Simulation summary

Q: What does HSE give for a pair made of a Mn-on-Ga substitution and a Zn-on-Ga substitution in wurtzite GaN (charge 0, spin 3/2, about Cs symmetry, nucleus: Ga with 4 N at 1.94 to 1.95 Å, 3.22 Å from the atom with the most spin, mean of 2 alike) (remark: the isotropic part lacks core polarization)?
A: The isotropic ⁶⁹Ga hyperfine coupling a is 18.6 MHz and the axial ⁶⁹Ga hyperfine coupling b (A∥ = a + 2b) is 1.58 MHz.